Q: What does r²SCAN give for the Nb_Ta defect in B-tantala (remark: this charge state isn't settled)?
A: The Bader charge on Nb for defect charge state q = +2 is 2.85 e.

Task: estimate the HSE result for Nb on W's site beside N on Se's site in free-standing monolayer 2H-WSe2 (remark: such sites, shapes and spins missed their lab check).
Answer: Bader (QTAIM) charge of the Nb atom, q = -2 1.65 e, nearest-neighbor N–W distance in charge state -2 1.98 angstrom and Bader (QTAIM) charge of the N atom, q = -2 -1.36 e

Task: estimate the r²SCAN result for the Nb_Si defect in 3C-silicon carbide (space group F4̄3m).
Answer: Bader charge on Nb for defect charge state q = +1 2.00 e

Task: estimate the HSE result for Nb on Mo's site beside O on S's site in free-standing monolayer 2H-MoS2 (remark: such sites, shapes and spins missed their lab check).
Answer: Bader (QTAIM) charge of the Nb atom, q = 0 1.87 e, nearest-neighbor O–Nb distance in charge state 0 2.01 angstrom, Bader (QTAIM) charge of the O atom, q = 0 -1.12 e, N_↑ − N_↓ (q = -1) 0.0 Bohr magnetons, nearest-neighbor Nb–O distance in charge state -1 2.06 angstrom and Bader (QTAIM) charge of the Nb atom, q = -1 1.84 e